1. LaZr3 (P4/mmm): PET-OMat-S (machine-learned potential) K<sub>0</sub> 58 GPa
2. CrCo<sub>5</sub> (#123): MEAM (force field) K<sub>0</sub> 195 GPa